DFT results

GFN1-xTB (tight binding) run on In6P4AsSb (Cm) finished: V/N = 28 Å³/atom
GGA-PBEsol run on CuPt-ordered GaAlAs2 (R3m), -4.5% uniaxial strain along [0001], other dimensions held (remark: without LO-TO splitting) finished: highest phonon wavenumber at q = 0 (without LO–TO splitting) = 384 cm^-1
vdW-DF-cx run on InSe (P63/mmc) finished: longitudinal acoustic velocity (polycrystalline average) = 3.684 km s⁻¹, isotropic aggregate VS = 1.992 km s⁻¹, θD^el = 224.0 K [measured: InSe (hexagonal): Debye temperature 190 K]
DFT-LDA run on YCo3B2 (P6/mmm) finished: density of states N(E) averaged over approximately EF ± 0.2 eV = 0.546 states/eV per atom
GGA-PBE run on NbZrHf2O8 (P-4m2), at a pressure of 1.5 GPa finished: lattice parameter a = 3.584 Å, lattice parameter c = 10.35 Å, ρ_calc = 8.352 g cm⁻³, average nearest-neighbour interatomic distance = 2.061 Å, average Nb-site bond length (4 nearest neighbors) = 2.045 Å
r²SCAN run on TaRb2Cl6 (Fm-3m) finished: lowest optical phonon frequency at Γ (imaginary shown as negative) = 43.72 cm^-1
PET-OMat-S (machine-learned potential) run on copper tungsten sulfide, 2D sheet, both in-plane lattice constants changed by +1% (remark: without LO-TO splitting) finished: highest phonon wavenumber at q = 0 (without LO–TO splitting) = 442 cm^-1
PBE+D3(BJ) run on PtSnS4 (P2/m) finished: calculated minimum direct energy gap = 1.097 eV
PET-OMAD-S+D3(BJ) (machine-learned potential) run on B2Al2P3As (Amm2) finished: lowest optical phonon frequency at Γ (imaginary shown as negative) = 99.40 cm^-1
GGA-PBEsol run on TaVMoO8 (Cm), -4.5% biaxial strain in the (100) plane finished: conduction-band effective mass = 1.01 m_0
DFT-LDA run on GaB5N6 (P-62m) (remark: doubtful: it includes the strain energy of another functional's geometry) finished: heat of formation = -1.2 eV per atom
DFT-LDA run on In6PAs3Sb2 (Pmm2) (remark: without LO-TO splitting) finished: highest phonon wavenumber at q = 0 (without LO–TO splitting) = 293 cm^-1